At the rev-vdW-DF2 level, MnMg2Cl6 (No. 12) (ferromagnetically ordered) shows a highest spin magnetic moment among all atomic sites of 4.424 μB.
According to optPBE-vdW, IrY6O12 (No. 148) (+3% [0001] uniaxial strain) has a highest spin magnetic moment among all atomic sites of 1.569 μB.
At the DFT (LDA) level, manganese(II) selenide (No. 166) shows a highest spin magnetic moment among all atomic sites of 3.901 μB and a directionally averaged hole effective mass (harmonic mean) of 0.200 mₑ.
According to DFT (LDA), Pd2Pt3Fe2 (No. 12) (120° spiral magnetic order) has a highest spin magnetic moment among all atomic sites of 2.797 μB and an energy referenced to the calculation started from parallel spins of 159.0 meV per Fe atom.
According to SCAN+rVV10, C6H14Cl4CoN2 (No. 14) has a highest spin magnetic moment among all atomic sites of 2.577 μB.
At the mTASK level, SnMnCl6 (No. 149) (at the lattice parameters of MgSnCl6) shows a highest spin magnetic moment among all atomic sites of 4.652 μB.
At the HSEsol level, ordered VMoSe0.5Te3.5 (No. 156) (at the lattice parameters of W2Mo2SeTe7) shows a highest spin magnetic moment among all atomic sites of 1.367 μB.
At the DFT-HSE06 level, BaCrMoO6 (Cm) shows a highest spin magnetic moment among all atomic sites of 1.834 μB.